Task: estimate the PBE result for Co3Se4 [C2/m].
Answer: density of electronic states g(E) within roughly 0.2 eV on either side of the Fermi level 0.744 states/eV per atom, max. atomic spin moment m_s 0.031 μ_B and spin polarization around the Fermi energy -8.26 %

Task: estimate the PBE result for Ce2BiAlO6 [P4/mmm].
Answer: density of electronic states g(E) within roughly 0.2 eV on either side of the Fermi level 1.198 states/eV per atom, spin polarization around the Fermi energy 94.70 % and max. atomic spin moment m_s 1.161 μ_B

Task: estimate the PBE result for Cu2GaAlSe4 [I-4] (under uniaxial strain of -0.5% in the [001] direction).
Answer: average electron effective mass 0.07 m_e

Q: What does B3LYP give for thortveitite (Sc2Si2O7) [C2/m]?
A: The calculated minimum direct band gap is 6.669 eV.